Simulation summary

Calculations on the etch step (*O)2SnF2 + HF(g) → (*O)SnF3···*OH (HF adding across the Sn-O back bond; once the site has reacted with 1 HF; Sn in place of the reacting Si atom; the site also has a dative bond to *OH) on hydroxylated α-cristobalite SiO2(101) (4.9 OH/nm², single silanols) (1.63 nm² supercell) with r2SCAN+rVV10 (remark: charges from the smooth valence density) yield a transition-state Bader charge summed over all atoms of the incoming gas of -0.04 e and a combined Bader charge of the atoms originally in the gas phase, with the products still adsorbed of -0.03 e.
With PBEsol on r2SCAN+rVV10 geometries, we obtain for the 4-formula-unit perovskite SrTiO3 cell containing 1 Mg and 2 Nb in place of Ti atoms (lowest-energy config. found, stress = 0, SG P1, pseudocubic a ≤ b ≤ c) (remark: this method missed its lab check) an aa component of the electronic dielectric tensor of 5.12, a b-axis optical permittivity of 5.10 and an optical permittivity ε_∞ along c of 5.10.
With HSE06, we obtain for the Σ35 (513)[11-2] symmetric tilt grain boundary in rock-salt MgO (remark: not checked against measurements) a work of separation (W_sep) of 2.07 J m-2.
Calculations on a Zn atom (bonded to 3 O; 3.62 Å from the defect) at an O vacancy holding one H (charge +1; as H on metal; the missing O was bonded to 3 In and 1 Zn; nearest metals Zn at 1.9 Å, In at 2.1 Å, In at 2.5 Å, In at 2.6 Å and Zn at 3.5 Å) in amorphous mixed oxide of indium, gallium and zinc in the atomic proportions 2:1:1 with r²SCAN (remark: not checked against measurements; a learned potential made the glass; without the cell's charged background, about 0.2 eV higher per unit of positive charge; with the core hole its sign may differ) yield a Zn 1s BE shift (initial state only) vs. mean Zn BE of the defect-free film of 0.44 eV and a Zn 1s binding energy shift without final-state effects, relative to the same atom in the absence of the defect of 0.01 eV.
With ωB97M-V//r2SCAN+rVV10, we obtain for the reaction Hf* + 4 F* + 2 Hdmae(g) → Hf vacancy + HfF2(dmae)2(g) + 2 HF(g) (dmae = 2-dimethylaminoethoxide) at a top Hf atom (originally bonded to already come out onto the surface, 6.3 Å from its site, and has 6 F) on fluorinated monoclinic HfO2(-111) surface at a F coverage of 18.3 nm⁻² (reconstructed surface, 1.31 nm² cell) (remark: r2SCAN+rVV10 missed its lab check on which materials etch; the last uptake includes an O atom's return to its site; the surface has many rebuilt forms, and lower ones may exist; the surface is metastable, as it has a lower form) an overall reaction energy, normalised to the number of atoms removed of 2.47 eV.
Calculations on the first intermediate in the aqueous cleavage of the Al-N bond of Al(OH)2(H2O)-NHAl(OH)2(H2O) (a cluster model of AlN) by H2O2 (keeping its O-O bond) (3 further explicit waters, etchant at 1 mol/L, a path on which the metal first binds the new group; at this point: with the bond whole and a new group other than water on the metal) with B3LYP-D4/C-PCM yield a length of the Al–N bond to the leaving group of 1.921 Å.
With HSE06-D3(BJ)//r2SCAN+rVV10 with a CCSD(T) cluster correction, we obtain for the etch step (*Si)SiH3 + *Si-H → *Si-*Si + SiH4(g), where the two that stay were already bonded before the step (SiH4 leaving, with a neighbour's H; once the site has reacted with 2 H2) on silicon (100)-(2×1) with a single hydrogen on each dimer atom (surface unit cell of 1.18 nm²) (remark: r2SCAN+rVV10 missed its lab check on barriers; a lower path may exist) an activation energy E_a of 2.17 eV and an E_a,rev (from the adsorbed products) of 0.42 eV.
With r2SCAN+rVV10//rev-vdW-DF2, we obtain for θ-CuAl2(001), Al-terminated: cyclo[CH2CH2CH2CH2CH]* → cyclo[CH2CH2CH2CHCH]* + H* (remark: the same calculation in rev-vdW-DF2 missed its lab check) an activation energy from the adsorbed reactant of 1.07 eV.
Calculations on a free-standing (001) film of 6 cation layers cut from polar orthorhombic (Pca21) HfO2 (polar axis c, 1×2 cell, with 2 × (OH⁻ added on the positive face and H⁺ added on the negative face), doped with 1 Zr for Hf per 52 Å² cell, dopants in the middle layers) with PBEsol on r2SCAN+rVV10 geometries (remark: not checked against measurements; sensitive to the arrangement of H; its sign can depend on which middle layer the dopants took) yield a change in E_vac(positive polar face) − E_vac(negative polar face) due to doping of 0.01 eV.
With transition-state theory on ωB97M-V//r2SCAN+rVV10, we obtain for the reaction O-[C3H9Si]* + HfCl4 → O-HfCl3* + [C3H9Si]Cl at a full inhibitor layer of (dimethylamino)trimethylsilane (bound by SiMe3(NMe2) + H* → SiC3H9* + C2H7N; 3.0 per nm²), less one molecule per cell, on hydroxylated m-ZrO2(-111) slab carrying 4.5 bridging OH per nm² (1.33 nm² periodic slab, gas held at 10 Pa) (remark: not checked against measurements; with estimated vibrations) a decadic logarithm of the rate coefficient in s⁻¹ for reaction out of the adsorbed state at 250 °C of -0.5.
Calculations on a pair made of fluorine replacing oxygen and a vacancy on the lanthanum sublattice in hexagonal La2O3 (charge -2, on the O site with 4 La at 2.37 to 2.45 Å, atom: F with 3 La at 2.47 to 2.50 Å and 3 O at 2.81 to 3.07 Å, part of the defect) with r²SCAN yield a net Bader charge on F in the ground state of -0.83 e.
Calculations on hafnium replacing gallium in InGaZnO4 [No. 10] (Ga and Zn ordered in rows, charge +1, atom: Ga with 5 O at 1.87 to 2.41 Å, 3.2 Å from the defect) with r2SCAN ΔSCF (remark: such values missed their lab check, which had only other elements) yield a Ga 2p core-level binding energy shift from the defect-free crystal of 0.53 eV, a Ga 2p BE shift due to initial-state effects, relative to the perfect lattice of 0.55 eV and a ΔE_B(Ga 2p) due to final-state effects (vs. the pristine host) of -0.02 eV.
Calculations on V substituting for Al at the (110) antiphase boundary in RhAl [No. 221] (displacement vector 1/2[1-11], after lateral displacement from the ideal structure) with r²SCAN yield a Bader charge on V at the site closest to the fault plane of 1.23 e, a d_NN(V), site closest to fault plane of 2.465 Å, a net atomic charge of V from Bader analysis, far from the fault of 1.13 e, a d_NN(V) far from the fault of 2.611 Å and a relaxation volume at a bulk-like site far from the fault plane of 2.1 Å³.
With LC-ωPBE-D3(BJ)/SMD//B3LYP-D4, we obtain for OH⁻-mediated Ge–O bond scission in the GeO2 model cluster GeCl3-OGeH3 in water (associative pathway, 3 additional explicit waters, etchant concentration 1 mol/L) (remark: this method missed its lab check) a ΔG(separated reactants → reactant complex) at 25 °C of 39.7 kJ mol⁻¹, a Gibbs free energy difference ΔG at 25 °C of transition state 1 (Ge-O formation accompanied by H transfer) with respect to the sum of the isolated reactants of 49.2 kJ mol⁻¹, a G(first intermediate, adduct) − G(separated reactants) at 25 °C of -53.8 kJ mol⁻¹, a Gibbs free energy of TS2 (Ge–O bond formation) relative to the separated reactants at 25 °C of -26.9 kJ mol⁻¹, a second-intermediate free energy referenced to the free reactants (adduct, 25 °C) of -33.1 kJ mol⁻¹ and a relative free energy of TS3 (2 H transfers, 25 °C, isolated reactants = 0) of -3.7 kJ mol⁻¹.
With PBE0-D3(BJ) on r2SCAN+rVV10 geometries, we obtain for one HCl molecule in glassy phosphosilicate network of composition Si32P4O74 with 0.125 P atoms per Si (deepest energy well in a single cell, centered 3.03 Å from the closest atom of the undisturbed matrix, with a closest contact of 1.78 Å between H and O) (remark: not checked against measurements; the glass is a bond-switching model; for the intact gas, which may also react with the glass) an E(host + dissolved gas) − E(host) − E(free gas) of -0.45 eV.
With rev-vdW-DF2//r2SCAN+rVV10, we obtain for the reaction GaCH3(g) + H* → GaH(CH3)* (insertion in a surface bond) at a surface P atom on H-covered, 2×2-reconstructed GaP(001) surface (a single H on every dimer, surface cell of 1.18 nm²) (remark: not checked against measurements) an adsorption energy of the reactant before it reacts (negative values mean binding) of -0.74 eV and an E(product) − E(separated reactants) of -1.44 eV.